| crystal | space group | system | functional | result |
|---|---|---|---|---|
| LaCuO3 | R-3c, No. 167 | scandium substitutional on lanthanum (Sc_{La}), site fraction 1/8 | r2SCAN | electronic DOS in a window of about ±0.4 eV centered on the Fermi energy 0.255 states/eV per atom |
| Co2AgCu2 | R3m, No. 160 | aluminum substitutional on copper (Al_{Cu}) (next to 6 Co and 6 Cu), site fraction 1/14 | PBEsol | electronic DOS in a window of about ±0.4 eV centered on the Fermi energy 0.905 states/eV per atom; spin polarisation near the Fermi level -62.09 %; largest atomic spin magnetic moment 1.654 Bohr magnetons |
| MgTiPd | P4/nmm, No. 129 | neutral vacancy on the magnesium sublattice (V_{Mg}), 54 atoms/cell | r2SCAN | electronic DOS in a window of about ±0.4 eV centered on the Fermi energy 0.532 states/eV per atom |
| V3Mo5N8 | P-3m1, No. 164 | oxygen substitutional on nitrogen (O_{N}) (next to 3 Mo and 3 V), site fraction 1/16 | SG4 | electronic DOS in a window of about ±0.4 eV centered on the Fermi energy 0.482 states/eV per atom |
| titanium(II) sulfide | P-6m2, No. 187 | phosphorus substitutional on sulfur (P_{S}), site fraction 1/27 | GFN1-xTB (tight binding) | electronic DOS in a window of about ±0.4 eV centered on the Fermi energy 2.599 states/eV per atom |
| GdCoC | P42/mmc, No. 131 | - | optB86b-vdW+U | electronic DOS in a window of about ±0.4 eV centered on the Fermi energy 0.721 states/eV per atom; spin polarisation near the Fermi level 17.49 %; largest atomic spin magnetic moment 6.889 Bohr magnetons |
| TaNb2Ge6 | C222, No. 21 | bismuth substitutional on germanium (Bi_{Ge}) (next to 5 Ge, 2 Nb and 3 Ta), doped with 16.7% bismuth | OFR2 | electronic DOS in a window of about ±0.4 eV centered on the Fermi energy 0.389 states/eV per atom |
| Zr5AlSn3 | P63/mcm, No. 193 | - | LDA | electronic DOS in a window of about ±0.4 eV centered on the Fermi energy 0.677 states/eV per atom |
| La2AgAuSi2 | C2/m, No. 12 | - | PBEsol | electronic DOS in a window of about ±0.4 eV centered on the Fermi energy 0.553 states/eV per atom; modulus of rigidity (Hill average) 43.90 GPa; polycrystalline Young's modulus (Hill) 113.3 GPa; maximum zone-centre phonon frequency ω_max of the modelled cell 305.9 cm-1; VRH Poisson's ratio 0.290; longitudinal sound velocity vl (polycrystalline) 4.362 km/s |
| TiRuAl5 | P4/mmm, No. 123 | - | r²SCAN+rVV10 | electronic DOS in a window of about ±0.4 eV centered on the Fermi energy 0.398 states/eV per atom |
| 1T-titanium(IV) selenide | - | silicon substitutional on selenium (Si_{Se}), site fraction 1/18 | MS-PBEl | electronic DOS in a window of about ±0.4 eV centered on the Fermi energy 0.334 states/eV per atom |
| AuCu4In | F-43m, No. 216 | - | mTASK | electronic DOS in a window of about ±0.4 eV centered on the Fermi energy 0.299 states/eV per atom |